Task: estimate the transition-state theory on r2SCAN+rVV10 result for the reaction [C8H17O3P]H* + Hf(NMe2)4 → [C8H17O3P]Hf(NMe2)3* + HNMe2 (Hf(NMe2)4 = tetrakis(dimethylamido)hafnium) at a full inhibitor layer of octylphosphonic acid (bound by OctPO3H2 → PC8H18O3* + ½ H2; 5.4 per nm²), less one molecule per cell, on bare W(110) slab (1.48 nm² supercell, gas pressure 10 Pa) (remark: not checked against measurements; from a constrained structure, not a true saddle; the reference layer relaxed to a lower form; with estimated vibrations).
Answer: Arrhenius parameter Ea for the rate constant from the adsorbed state at 250 °C 5.46 eV, log₁₀ of the Arrhenius prefactor for the surface reaction starting from the adsorbed state, in s⁻¹, at 250 °C 8.5, log10 of the rate constant from the adsorbed state in s⁻¹ at 250 °C -44.1 and log10 of the reaction probability at 250 °C -58.9

Task: estimate the transition-state theory on rev-vdW-DF2//r2SCAN+rVV10 result for the reaction Ru(tmm)(CO)3 → Ru(CO)3* + tmm* (Ru(tmm)(CO)3 = tricarbonyl(trimethylenemethane)ruthenium) at a full inhibitor layer of butyltrihydroxysilane (bound by Si(nBu)(OH)3 → SiC4H11O3* + ½ H2; 5.4 per nm²), less one molecule per cell, on bare Cu(111) slab (1.48 nm² supercell, gas pressure 10 Pa) (remark: not checked against measurements; a lower path may exist; a surface atom is drawn up, over an unknown barrier; from a constrained structure, not a true saddle; its electronic state is in doubt; the inhibitors move aside, over an unknown barrier; the reference layer relaxed to a lower form; with estimated vibrations).
Answer: Arrhenius parameter Ea for the rate constant from the adsorbed state at 250 °C 4.05 eV, log10 of the rate constant from the adsorbed state in s⁻¹ at 250 °C -25.7 and log10 of the reaction probability at 250 °C -41.2

Q: What does transition-state theory on r2SCAN+rVV10 give for the reaction [C6H5N]H* + MoO2(acac)2 → [C6H5N]MoO2(acac)* + Hacac (MoO2(acac)2 = bis(acetylacetonato)dioxomolybdenum) at a full inhibitor layer of aniline (bound by aniline + OH* → C6H6N* + H2O; 4.5 per nm²) on amorphous Al2O3 with 7.2 OH per nm² (1.11 nm² cell, gas at 10 Pa) (remark: not checked against measurements; crowded by its periodic images; from a constrained structure, not a true saddle; one patch of a glass that a learned potential made; the slab has a lower form; with estimated vibrations)?
A: The Arrhenius parameter Ea for the rate constant from the adsorbed state at 250 °C is 4.66 eV, the log₁₀ of the Arrhenius prefactor for the surface reaction starting from the adsorbed state, in s⁻¹, at 250 °C is 10.2 and the log10 of the rate constant from the adsorbed state in s⁻¹ at 250 °C is -34.7.

Q: What does transition-state theory on r2SCAN+rVV10 give for the reaction N-H* + Cu(hfac)2 → N-Cu(hfac)* + Hhfac (Cu(hfac)2 = bis(hexafluoroacetylacetonato)copper) on amorphous Si₃N₄ with 4.3 NH₂ and 4.3 NH per 100 Å² of surface (2.33 nm² supercell, gas pressure 10 Pa) (remark: this method missed its lab check on sticking probabilities; a lower, reacted state exists; an unconfirmed saddle; its edge-sharing tetrahedra may be unusually reactive; one patch of a glass that a learned potential made; the saddle may be that of another motion; the slab has a lower form; with estimated vibrations)?
A: The Arrhenius parameter Ea for the rate constant from the adsorbed state at 250 °C is 1.46 eV, the log₁₀ of the Arrhenius prefactor for the surface reaction starting from the adsorbed state, in s⁻¹, at 250 °C is 12.8, the log10 of the rate constant from the adsorbed state in s⁻¹ at 250 °C is -1.3, the log10 of the rate constant of the reverse reaction in s⁻¹ at 250 °C is 9.2 and the log10 of the reaction probability at 250 °C is -4.7.

Task: estimate the transition-state theory on optB88-vdW//r2SCAN+rVV10 result for the reaction Ru(tmm)(CO)3 → Ru(tmm)(CO)2* + CO* (Ru(tmm)(CO)3 = tricarbonyl(trimethylenemethane)ruthenium) at a full inhibitor layer of acetone (bound by acetone → C3H5O* + ½ H2; 4.4 per nm²) on bare Ru(0001) (1.57 nm² cell, gas at 10 Pa) (remark: not checked against measurements; from a constrained structure, not a true saddle; the inhibitors move aside, over an unknown barrier; the top may be a constrained point on the way into the layer; with estimated vibrations).
Answer: Arrhenius parameter Ea for the rate constant from the adsorbed state at 250 °C 0.42 eV, log10 of the rate constant from the adsorbed state in s⁻¹ at 250 °C 8.8, log10 of the rate constant of the reverse reaction in s⁻¹ at 250 °C -3.0 and log10 of the reaction probability at 250 °C -1.7

Q: What does transition-state theory on HSE06-D3(BJ)//r2SCAN+rVV10 give for the reaction O-H* + Ru(EtCp)2 → O-Ru(EtCp)* + EtCpH (Ru(EtCp)2 = bis(ethylcyclopentadienyl)ruthenium) on aminated monoclinic HfO₂(001) with 3.8 × 10¹⁴ cm⁻² bridging NH₂ and 3.8 × 10¹⁴ cm⁻² bridging OH (1.06 nm² supercell, gas pressure 10 Pa) (remark: r2SCAN+rVV10 missed its lab check on sticking probabilities; a higher saddle may lie on the way; crowded by its periodic images; the slab has a lower form)?
A: The Arrhenius parameter Ea for the rate constant from the adsorbed state at 250 °C is 2.45 eV, the log10 of the rate constant from the adsorbed state in s⁻¹ at 250 °C is -10.5, the log10 of the rate constant of the reverse reaction in s⁻¹ at 250 °C is 7.1 and the log10 of the reaction probability at 250 °C is -17.8.

Q: What does transition-state theory on r2SCAN+rVV10 give for the reaction O-H* + RuCpEt(CO)2 → O-Ru(C5H5)(CO)2* + C2H6 (RuCpEt(CO)2 = dicarbonyl(cyclopentadienyl)(ethyl)ruthenium) at a full inhibitor layer of bis(dimethylamino)dimethylsilane (bound by SiMe2(NMe2)2 + H* → SiC4H12N* + C2H7N; 2.1 per nm²), less one molecule per cell, on amorphous SiO₂ surface bearing 4.1 OH groups per nm² (1.45 nm² supercell, gas pressure 10 Pa) (remark: not checked against measurements; one patch of a glass that a learned potential made; the reference layer relaxed to a lower form; the slab has a lower form; with estimated vibrations)?
A: The Arrhenius parameter Ea for the rate constant from the adsorbed state at 250 °C is 1.82 eV, the log₁₀ of the Arrhenius prefactor for the surface reaction starting from the adsorbed state, in s⁻¹, at 250 °C is 12.8, the log10 of the rate constant from the adsorbed state in s⁻¹ at 250 °C is -4.7, the log10 of the rate constant of the reverse reaction in s⁻¹ at 250 °C is -4.8, the EA (Arrhenius) for volatile product desorption at 250 °C is 0.14 eV and the log10 of the prefactor of desorption of the gaseous product in s⁻¹ at 250 °C is 14.0.

Q: What does transition-state theory on r2SCAN+rVV10 give for the reaction RuH(chd)(CO)2* + H2 → RuH(chd)(CO)(H2)* + CO on Si(100)-(2×1), with one H on each dimer atom, carrying the product of Ru(chd)(CO)3 → Ru(chd)(CO)2* + CO (1.18 nm² supercell, gas pressure 10 Pa) (remark: not checked against measurements; an unconfirmed saddle; other bonds change too; the saddle may be that of another motion; with estimated vibrations)?
A: The Arrhenius parameter Ea for the rate constant from the adsorbed state at 250 °C is 1.84 eV, the log₁₀ of the Arrhenius prefactor for the surface reaction starting from the adsorbed state, in s⁻¹, at 250 °C is 9.8, the log10 of the rate constant from the adsorbed state in s⁻¹ at 250 °C is -8.0, the log10 of the rate constant of the reverse reaction in s⁻¹ at 250 °C is 10.1 and the log10 of the reaction probability at 250 °C is -20.7.

Q: What does transition-state theory on r2SCAN+rVV10 give for the reaction [C4H11O3Si]H* + MoCl5 → [C4H11O3Si]MoCl4* + HCl at a full inhibitor layer of butyltrihydroxysilane (bound by Si(nBu)(OH)3 → SiC4H11O3* + ½ H2; 5.2 per nm²) on bare Mo(110) (1.54 nm² cell, gas at 10 Pa) (remark: not checked against measurements; an unconfirmed saddle; each molecule is taken to wait as the bound ion; the adsorbed precursor is ionized, so this holds only at about one per cell; the reference layer relaxed to a lower form; with estimated vibrations)?
A: The Arrhenius parameter Ea for the rate constant from the adsorbed state at 400 °C is 1.47 eV, the log₁₀ of the Arrhenius prefactor for the surface reaction starting from the adsorbed state, in s⁻¹, at 400 °C is 12.0 and the log10 of the rate constant from the adsorbed state in s⁻¹ at 400 °C is 1.0.

Task: estimate the transition-state theory on optB88-vdW//r2SCAN+rVV10 result for the reaction HfCl4 → HfCl3* + Cl* at a full inhibitor layer of aniline (bound by aniline → aniline*; 1.3 per nm²), less one molecule per cell, on bare Ir(111) slab (1.59 nm² supercell, gas pressure 10 Pa) (remark: not checked against measurements; with estimated vibrations).
Answer: Arrhenius parameter Ea for the rate constant from the adsorbed state at 250 °C 0.56 eV, log10 of the rate constant from the adsorbed state in s⁻¹ at 250 °C 7.7, log10 of the rate constant of the reverse reaction in s⁻¹ at 250 °C 10.5 and log10 of the forward turnover frequency in s⁻¹ at 250 °C, neglecting the reverse reaction 4.1

Q: What does transition-state theory on optB88-vdW//r2SCAN+rVV10 give for the reaction MoCl5 → MoCl4* + Cl* at a full inhibitor layer of pyridine (bound by pyridine → C5H4N* + ½ H2; 5.2 per nm²), less one molecule per cell, on bare TaN(100), cubic phase, distorted (1.54 nm² supercell, gas pressure 10 Pa) (remark: not checked against measurements; each molecule is taken to wait as the bound ion; from a constrained structure, not a true saddle; the adsorbed precursor is ionized, so this holds only at about one per cell; the ideal slab's distortion is peculiar to this cell; the top may be a constrained point on the way into the layer; with estimated vibrations)?
A: The Arrhenius parameter Ea for the rate constant from the adsorbed state at 400 °C is 0.23 eV and the log10 of the rate constant from the adsorbed state in s⁻¹ at 400 °C is 10.4.

Task: estimate the transition-state theory on r2SCAN+rVV10 result for the reaction [C4H9S]* + InCp → C5H5* + [C4H9S]In (InCp = (cyclopentadienyl)indium) at a full inhibitor layer of butanethiol (bound by BuSH → C4H9S* + ½ H2; 5.6 per nm²) on bare TiN(100) surface (1.78 nm² supercell, gas pressure 10 Pa) (remark: not checked against measurements; from a constrained structure, not a true saddle; the reference layer relaxed to a lower form; with estimated vibrations).
Answer: Arrhenius parameter Ea for the rate constant from the adsorbed state at 250 °C 3.57 eV, log10 of the rate constant from the adsorbed state in s⁻¹ at 250 °C -21.9 and log10 of the reaction probability at 250 °C -36.5

Q: What does transition-state theory on HSE06-D3(BJ)//r2SCAN+rVV10 give for the reaction Ru(EtCp)2 → C14H17Ru* + H* (by C-H scission, and then H2O leaves to the gas; Ru(EtCp)2 = bis(ethylcyclopentadienyl)ruthenium) at a full inhibitor layer of 3-hexyne (bound by hexyne + H* → C6H11*; 2.8 per nm²) on Co native oxide surface model: wurtzite CoO(0001), 5.7 OH/nm², all bridging (1.40 nm² supercell, gas pressure 10 Pa) (remark: not checked against measurements; from a constrained structure, not a true saddle; the highest top is that of the by-product's leaving; the true top may be higher; with estimated vibrations)?
A: The Arrhenius parameter Ea for the rate constant from the adsorbed state at 250 °C is 2.82 eV, the log10 of the rate constant from the adsorbed state in s⁻¹ at 250 °C is -14.0 and the log10 of the reaction probability at 250 °C is -27.0.

Q: What does transition-state theory on r2SCAN+rVV10 give for the reaction Mo(CO)2(NO)* + H2 → MoH(CO)2(NO)* + H* (with that H on an atom that held the fragment) on amorphous TiO2 with 4.1 OH per nm², carrying the product of O-H* + Mo(MeCp)(CO)2(NO) → O-Mo(CO)2(NO)* + MeCpH (1.46 nm² supercell, gas pressure 10 Pa) (remark: not checked against measurements; one patch of a glass that a learned potential made; with estimated vibrations)?
A: The Arrhenius parameter Ea for the rate constant from the adsorbed state at 250 °C is 0.83 eV, the log₁₀ of the Arrhenius prefactor for the surface reaction starting from the adsorbed state, in s⁻¹, at 250 °C is 14.1, the log10 of the rate constant from the adsorbed state in s⁻¹ at 250 °C is 6.2, the log10 of the rate constant of the reverse reaction in s⁻¹ at 250 °C is 5.3 and the log10 of the forward turnover frequency in s⁻¹ at 250 °C, neglecting the reverse reaction is -3.1.

Q: What does transition-state theory on optB88-vdW//r2SCAN+rVV10 give for the reaction Hf(NEtMe)4 → C12H31HfN4* + H* (by C-H scission; Hf(NEtMe)4 = tetrakis(ethylmethylamido)hafnium) on bare Co(0001) slab (1.47 nm² supercell, gas pressure 10 Pa) (remark: r2SCAN+rVV10 missed its lab check on sticking probabilities; with estimated vibrations)?
A: The Arrhenius parameter Ea for the rate constant from the adsorbed state at 250 °C is 0.53 eV, the log10 of the rate constant from the adsorbed state in s⁻¹ at 250 °C is 9.8, the log10 of the rate constant of the reverse reaction in s⁻¹ at 250 °C is 6.2 and the log10 of the reaction probability at 250 °C is 0.0.

Q: What does transition-state theory on optB88-vdW//r2SCAN+rVV10 give for the reaction O-H* + Ru(EtCp)2 → O-Ru(EtCp)* + EtCpH (Ru(EtCp)2 = bis(ethylcyclopentadienyl)ruthenium) at a full inhibitor layer of aniline (bound by aniline + OH* → C6H6N* + H2O; 4.3 per nm²), less one molecule per cell, on amorphous InGaZnO₄ surface bearing 6.9 OH groups per nm² (1.16 nm² supercell, gas pressure 10 Pa) (remark: not checked against measurements; a spectator ligand has slipped on or left its metal; an upper limit; crowded by its periodic images; from a constrained structure, not a true saddle; one patch of a glass that a learned potential made; the slab has a lower form; with estimated vibrations)?
A: The Arrhenius parameter Ea for the rate constant from the adsorbed state at 250 °C is 3.24 eV and the log10 of the rate constant from the adsorbed state in s⁻¹ at 250 °C is -18.5.

Q: What does transition-state theory on r2SCAN+rVV10 give for the reaction PH2(tBu) → PH(tBu)* + H* (PH2(tBu) = (tert-butyl)phosphine) on 2×1 reconstruction of the Si₀.₅Ge₀.₅ (100) surface terminated with one hydrogen per dimerized atom (1.22 nm² supercell, gas pressure 10 Pa) (remark: this method missed its lab check on sticking probabilities; one random arrangement of the alloy)?
A: The Arrhenius parameter Ea for the rate constant from the adsorbed state at 250 °C is 0.83 eV, the log₁₀ of the Arrhenius prefactor for the surface reaction starting from the adsorbed state, in s⁻¹, at 250 °C is 12.0, the log10 of the rate constant from the adsorbed state in s⁻¹ at 250 °C is 4.0, the log10 of the rate constant of the reverse reaction in s⁻¹ at 250 °C is 4.1 and the log10 of the forward turnover frequency in s⁻¹ at 250 °C, neglecting the reverse reaction is -5.5.

Task: estimate the transition-state theory on rev-vdW-DF2//r2SCAN+rVV10 result for the reaction HfCl4 → HfCl3* + Cl* at a full inhibitor layer of butylphosphonic acid (bound by BuPO3H2 → PC4H10O3* + ½ H2; 4.8 per nm²), less one molecule per cell, on bare Pt(111) slab (1.67 nm² supercell, gas pressure 10 Pa) (remark: not checked against measurements; an unconfirmed saddle; the reference layer relaxed to a lower form; with estimated vibrations).
Answer: Arrhenius parameter Ea for the rate constant from the adsorbed state at 250 °C 1.03 eV, log10 of the rate constant from the adsorbed state in s⁻¹ at 250 °C 3.2, log10 of the rate constant of the reverse reaction in s⁻¹ at 250 °C 5.2 and log10 of the forward turnover frequency in s⁻¹ at 250 °C, neglecting the reverse reaction 3.2

Task: estimate the transition-state theory on HSE06-D3(BJ)//r2SCAN+rVV10 result for the reaction Ru(acac)(CO)2* + H2 → RuH(CO)2* + Hacac on amorphous Ta2O5 with 4.7 OH per nm², carrying the product of O-H* + Ru(acac)2(CO)2 → O-Ru(acac)(CO)2* + Hacac (1.27 nm² supercell, gas pressure 10 Pa) (remark: not checked against measurements; a lower path may exist; one patch of a glass that a learned potential made; the precursor's own reaction is doubtful; the reference surface relaxed to a lower form; the slab has a lower form).
Answer: Arrhenius parameter Ea for the rate constant from the adsorbed state at 250 °C 1.67 eV, log10 of the rate constant from the adsorbed state in s⁻¹ at 250 °C -5.5, log10 of the rate constant of the reverse reaction in s⁻¹ at 250 °C -0.4 and log10 of the reaction probability at 250 °C -17.8

Task: estimate the transition-state theory on r2SCAN+rVV10 result for the reaction C4H10O3P* + H2O → BuPO3H2 + OH* at a full inhibitor layer of butylphosphonic acid (bound by BuPO3H2 + OH* → PC4H10O3* + H2O; 3.4 per nm²) on amorphous MoO₃ with 4.1 OH/nm² (model of the native oxide on Mo) (1.46 nm² supercell, gas pressure 10 Pa) (remark: this method missed its lab check on layers' densities and losses; from a constrained structure, not a true saddle; one patch of a glass that a learned potential made; with estimated vibrations).
Answer: Arrhenius parameter Ea for the rate constant from the adsorbed state at 250 °C 1.38 eV, log₁₀ of the Arrhenius prefactor for the surface reaction starting from the adsorbed state, in s⁻¹, at 250 °C 14.2, log10 of the rate constant from the adsorbed state in s⁻¹ at 250 °C 0.9 and log10 of the reaction probability at 250 °C -11.2

Task: estimate the transition-state theory on rev-vdW-DF2//r2SCAN+rVV10 result for the reaction [C4H9S]* + Ru(EtCp)2 → EtCp* + [C4H9S]Ru(EtCp) (Ru(EtCp)2 = bis(ethylcyclopentadienyl)ruthenium) at a full inhibitor layer of butanethiol (bound by BuSH + OH* → C4H9S* + H2O; 5.8 per nm²) on hexagonal La₂O₃(0001) surface with a hydroxyl density of 10.0 OH/nm² (1.20 nm² supercell, gas pressure 10 Pa) (remark: not checked against measurements; crowded by its periodic images; from a constrained structure, not a true saddle; the slab has a lower form; the surface has many forms, and lower ones may exist; with estimated vibrations).
Answer: Arrhenius parameter Ea for the rate constant from the adsorbed state at 250 °C 10.80 eV and log10 of the rate constant from the adsorbed state in s⁻¹ at 250 °C -91.3

Q: What does transition-state theory on rev-vdW-DF2//r2SCAN+rVV10 give for the reaction Ru(tmm)(CO)3 → Ru(tmm)(CO)2* + CO* (Ru(tmm)(CO)3 = tricarbonyl(trimethylenemethane)ruthenium) at a full inhibitor layer of (dimethylamino)trimethylsilane (bound by SiMe3(NMe2) → SiC5H14N* + H*; 2.7 per nm²), less one molecule per cell, on pristine Si–Co–Si trilayer-terminated CoSi₂(111) (1.10 nm² supercell, gas pressure 10 Pa) (remark: not checked against measurements; from a constrained structure, not a true saddle; the top may be a constrained point on the way into the layer; with estimated vibrations)?
A: The Arrhenius parameter Ea for the rate constant from the adsorbed state at 250 °C is 1.34 eV, the log10 of the rate constant from the adsorbed state in s⁻¹ at 250 °C is -0.9, the log10 of the rate constant of the reverse reaction in s⁻¹ at 250 °C is -6.8 and the log10 of the reaction probability at 250 °C is -13.3.